When orthorhombic BaAuSF in Cmme is calculated with r²SCAN, the theoretical minimum vertical band gap in the presence of SOC is 1.76 eV.
When MnB2O4 in C2/c (at 300 K) is calculated with r²SCAN+U, the a-axis phonon thermal conductivity κ_ph is 7.6 W m-1 K-1, the κ_lat (b axis) is 10 W m-1 K-1 and the lattice thermal conductivity κ_l in the c direction is 15 W m-1 K-1.
We ran HSE06 with spin–orbit coupling on 1T-HfSe2 and found that its Seebeck tensor component S_aa at 600 K without doping is -76 μV K⁻¹, its Seebeck tensor component S_aa at 900 K without doping is -109 μV K⁻¹, its intrinsic S_cc(600 K) is 571 μV K⁻¹ and its intrinsic S_cc(900 K) is 483 μV K⁻¹.
When ScMoO4 in Pbcn is calculated with r²SCAN+U, the formation energy is -2.8 eV/atom.